Simulation summary

CaIr₄Si₂ in P4₂/mnm was studied in PET-OMat-S (machine-learned potential), where its minimum optical phonon frequency ω_min at the Γ point (imaginary modes negative) equals 63.26 cm-1.

Hg₃S₂Se in P3m1 was studied in DFT-PBEsol, where its minimum optical phonon frequency ω_min at the Γ point (imaginary modes negative) equals 20.52 cm-1.

CoCuIn3 in P3m1 was studied in SevenNet-0 (machine-learned potential), where its minimum optical phonon frequency ω_min at the Γ point (imaginary modes negative) equals 73.23 cm-1.

AuCuPtTi in I4̄m2 was studied in PET-MAD-S 1.6 (machine-learned potential), where its minimum optical phonon frequency ω_min at the Γ point (imaginary modes negative) equals 91.38 cm-1.

In₂NZr₆ in Fm3̄m was studied in PET-OMAD-S (machine-learned potential), where its minimum optical phonon frequency ω_min at the Γ point (imaginary modes negative) equals 101.5 cm-1.

CoAl12 in Im-3 was studied in DFT-PBEsol, where its minimum optical phonon frequency ω_min at the Γ point (imaginary modes negative) equals 143.1 cm-1.

Within MACE-MPA-0 (machine-learned potential), IrLaSb in P6̄2m is found to have a minimum optical phonon frequency ω_min at the Γ point (imaginary modes negative) of 50.90 cm-1.

Au₂Ga₄Sr₃ in C2/m was studied in MACE-MPA-0 (machine-learned potential), where its minimum optical phonon frequency ω_min at the Γ point (imaginary modes negative) equals 15.40 cm-1.

Within DFT-PBEsol, MgTe₄Y₂ in C2/m is found to have a minimum optical phonon frequency ω_min at the Γ point (imaginary modes negative) of 61.49 cm-1.

Within DFT-PBEsol, SnTa₈ in I4/mmm is found to have a minimum optical phonon frequency ω_min at the Γ point (imaginary modes negative) of 59.94 cm-1.

Within PET-OMat-S+D3(BJ) (machine-learned potential), In5P2As3 in I-4m2 is found to have a minimum optical phonon frequency ω_min at the Γ point (imaginary modes negative) of 42.96 cm-1.

Al₂Ru₃TaTi₄ in P4mm was studied in DFT-PBEsol, where its minimum optical phonon frequency ω_min at the Γ point (imaginary modes negative) equals 58.86 cm-1.

Within PET-OMat-S (machine-learned potential), VMoF6 in R-3 is found to have a minimum optical phonon frequency ω_min at the Γ point (imaginary modes negative) of 100.5 cm-1.

W2RuPt in I4/mmm was studied in DFT-PBEsol, where its minimum optical phonon frequency ω_min at the Γ point (imaginary modes negative) equals 129.3 cm-1.

HfPd₅Sc₄ in P4/mmm was studied in PET-OMat-S (machine-learned potential), where its minimum optical phonon frequency ω_min at the Γ point (imaginary modes negative) equals 40.04 cm-1.

Within rigid-ion Morse (force field), ZrSi2O6 in C2/c is found to have a minimum optical phonon frequency ω_min at the Γ point (imaginary modes negative) of 139.2 cm-1.